Formula & Symmetry & Case & Functional & Remark & Result \\
\hline
Ca8 Pd1 & No. 225 & - & MS2 & doubtful: it includes the strain energy of another functional's geometry & formation energy from the elements -0.1 eV per atom \\
Co2 Pt1 Si3 Ti3 & No. 8 & ε_[001] = +1%, uniaxial & CHGNet 0.3.0 (machine-learned potential) & - & energy difference ΔE with respect to the unstrained lattice 0.432 meV atom⁻¹; uniaxial stress (tension positive) 0.961 GPa \\
La2Ru2SnSi & P4mm & - & HSE12s+SOC & - & average volume per atom 23 Å³ per atom \\
Ba1 Ca1 Mn1 O4 & No. 107 & ε_[001] = +0.5%, uniaxial & DFT (r2SCAN) & doubtful & CBM effective mass 0.41 m_e \\
Pb2Hf2ZrO8 & C2/m & at 20 GPa & rSCAN & - & lowest photon energy hν with α ≥ 10 μm⁻¹ 4.099 eV; reflectivity at 589 nm 15.66 %; optical constant n at 589 nm 2.310; imaginary part of the refractive index at 589 nm 0.000; optical constant n at 193 nm 2.724; imaginary part of the refractive index at 193 nm 1.060 \\
As1 Ca2 I1 & No. 156 & +1.12% shear deformation between [0001] and [1-100] & DFT-PBEsol & - & theoretical electronic band gap 1.8 eV \\
CuAu-ordered CuGaS2 & No. 115 & - & WC & - & softest optical mode frequency at q = 0 (negative if unstable) 81.39 cm^-1 \\
LaCo2Ge2 & I4/mmm & - & DFT (LDA) & - & average DOS within approximately ±0.4 eV of the Fermi level 0.857 states/eV per atom \\
Co3PdNi4 & Pmm2 & - & DFT-PBEsol & - & average DOS within approximately ±0.2 eV of the Fermi level 1.142 states/eV per atom; spin polarization ratio near the Fermi energy -72.69 %; maximum local spin moment 1.786 μ_B \\
Si1 Zr2 & No. 62 & - & DFT (r2SCAN) & - & average DOS within approximately ±0.4 eV of the Fermi level 0.877 states/eV per atom; E − E(P4/nmm) -1.34 meV atom⁻¹ \\
NbCu4 & I4/m & - & DFT-PBEsol & - & theoretical electronic band gap 0.0 eV \\
Hf1 Te2 & No. 186 & - & optB88-vdW & - & average DOS within approximately ±0.2 eV of the Fermi level 0.263 states/eV per atom \\